Simulation summary

Crystal; Space group; System; Theory; Remark; Work function [eV]
V11Cr(010) surface; No. 65; film 18.8 angstroms in thickness; HSE; -; 4.98
MgSc2Hf(110) surface; No. 123; film 4.5 angstroms in thickness; r2SCAN+SOC; -; 3.34
Pt2Cu(100) surface; No. 63; film 5.6 angstroms in thickness; r²SCAN; -; 5.30
MoCoSi(110) surface; No. 216; film 5.8 angstroms in thickness; GGA-PBEsol; -; 4.81
Si3C2Ge(100) surface; No. 31; film 4.7 angstroms in thickness; GGA-PBEsol; -; 4.84
Sc2RuAl3(10-10) surface; No. 194; film 13.7 angstroms in thickness; HSE; -; 3.51
Ta6Al7(10-11) surface; No. 166; film 4.4 angstroms in thickness; GGA-PBEsol; -; 4.19
Sc2VC2(010) surface; No. 15; film 19.3 angstroms in thickness; AM05; -; 1.83
TiSe2; -; (001) slab, approx. thickness 8 Å, Te instead of the outermost Se; MGGAC; -; 5.21
ZrAuGa(11-20) surface; No. 187; film 8.7 angstroms in thickness; r²SCAN; -; 4.44
ZrNiGe(10-10) surface; No. 186; film 14.1 angstroms in thickness; HSE; -; 4.75
Fe3Pt(0001) surface; No. 166; film 4.3 angstroms in thickness; GGA-PBEsol; -; 4.53
Au5Ag6Ga(001) surface; No. 71; film 17.9 angstroms in thickness; LDA; -; 4.95
BaCuSi(100) surface; No. 129; film 10.4 angstroms in thickness; rev-vdW-DF2; -; 3.04
Fe5Ga; C2/m; (100) surface, 3.4 Å film; HSE; -; 3.72
Co8In(001) surface; No. 139; film 7.1 angstroms in thickness; HSE; doubtful: the cells may be in different spin or electronic states, so their differences needn't come from the stated change; 4.07
ThCuPO(101) surface; No. 129; film 10.5 angstroms in thickness; HSE; -; 4.13
Pt2NiSi4(11-20) surface; No. 166; film 3.8 angstroms in thickness; GGA-PBEsol; -; 4.99
TiRuRhAl(110) surface; No. 216; film 10.6 angstroms in thickness; r²SCAN; -; 4.46
Ti3Ru2Sn3(10-10) surface; No. 189; film 18.8 angstroms in thickness; HSE; -; 4.22
Hf2MnRh; -; (110) slab, approx. thickness 9 Å, Ir instead of the outermost Mn; r²SCAN; -; 4.39
RuCoNi2(10-10) surface; No. 166; film 4.4 angstroms in thickness; HSE; doubtful; 4.18
ThSi2(10-11) surface; No. 191; film 10.7 angstroms in thickness; GAM; -; 3.80
TiRh5(100) surface; No. 65; film 7.6 angstroms in thickness; r2SCAN+D3(BJ); -; 4.71
NiHfAs2; -; (100) slab, roughly 10 angstroms thick, using the ordered phase's crystallographic axes, outermost arsenic atoms replaced by antimony; GGA-PBEsol; -; 4.28
CaMgAu2; -; (10-10) film, about 9 Å thick (on the ordered crystal's own axes), with Zn for the outermost Au; HSEsol; -; 3.45
AgAlS2; R-3m; (10-10) surface, 10.1 Å film; GGA-PBEsol; -; 5.44
CaNiCN; -; (100) film, about 9 Å thick (on the ordered crystal's own axes); rev-vdW-DF2; -; 3.15
Bi2SbGaTe6; -; point defect As(Te) (site 5 of 6) in a sheet, 1 of 12 replaced; HSE; -; 5.40
V3Mo; -; (100) slab, film thickness ~9 Å, {100}-oriented with respect to the parent cubic axes, Nb in place of the outermost V; GGA-PBEsol; -; 4.20
Y5Au4Al(101) surface; No. 123; film 13.9 angstroms in thickness; r²SCAN; -; 3.54
LaIr4Ge6(001) surface; No. 121; film 13.4 angstroms in thickness; LDA; -; 4.94